Simulation summary

| compound | system | functional | remark | lower limit of the ALD temperature window (scanned from 50 to 400 °C) [°C] |
|---|---|---|---|---|
| (EtCp)Ir(CHD)/O₃/H₂ thermal ALD process for Ir on Ir(211) | doses: 10 Pa for 2 s then 100 Pa for 10 s then 100 Pa for 10 s, with 5 s purges, chd: 1,3-cyclohexadiene | a mean-field microkinetic model on rev-vdW-DF2 (worse than guessing on published processes) | this model missed its lab check; every site acts as a step edge in the model; the precursor already loosens a ligand as it lands; the model has no sink for the precursor's carbon, so any that stays limits growth; the precursor may go on decomposing, so the real window may end far lower; the film may be impure; by-products leave only because the model's crowding weakens their binding | 250 |